TlGeSbO6 (P-31c) by DFT-r2SCAN => E_f -1.44 eV atom⁻¹
Y4Rh2Pd (I-42d, no. 122) by DFT-r2SCAN => first-neighbor distance r(Y–Rh) 2.74 Å, first-neighbor distance r(Y–Pd) 2.82 Å
TlPu2F8 (C2/m, no. 12) by r2SCAN+U => product of resistivity and electron mean free path along the least favourable axis 249 ×10⁻¹⁶ Ω m², spin polarization of the current 100 %
YNi2As2 (I4/mmm, no. 139) by DFT-r2SCAN => Y 4d projected DOS at the Fermi level (states/eV per Y atom) 0.34, Ni 3d projected DOS at the Fermi level (states/eV per Ni atom) 0.39, As 4s projected DOS at the Fermi level (states/eV per As atom) 0.023, As 4p projected DOS at the Fermi level (states/eV per As atom) 0.19